Calculated properties

Mo (Im-3m, No. 229), off-center F_Mo defect, 108-site supercell; r2SCAN meta-GGA; intermediate principal component of the force-dipole tensor -2.1 eV; largest principal component of the elastic dipole tensor P -2.1 eV